DFT results

crystal, case, functional, remark, binding energy (positive if bound) relative to interstitial F 7.0 Å into the amorphous InGaZnO4 (Fermi level at the VBM of amorphous InGaZnO4) [eV], binding energy (positive if bound) relative to interstitial F 7.0 Å into the amorphous InGaZnO4 (Fermi level at mid-gap of amorphous InGaZnO4) [eV], binding energy (positive if bound) relative to interstitial F 7.0 Å into the amorphous InGaZnO4 (Fermi level at the CBM of amorphous InGaZnO4) [eV]
(W_Ga + F) near the a-SiO2/a-InGaZnO4 interface (model 2), 6.8 Å into the amorphous InGaZnO4 from interface 1, HSE06, one site in one model; includes a wider rearrangement of the stack; not checked against measurements, -2.27, 0.81, 0.81